{"formula": "Rb₃MnCl₇", "sg": "P4/mbm, tetragonal", "xc": "r2SCAN+U+rVV10", "site moments (Mn) [μB]": 3.14}
{"formula": "Hf6AuSn", "sg": "Pm-3", "xc": "DFT-r2SCAN", "interband ε2 (3 eV)": 10, "interband ε2 (5 eV)": 8.4}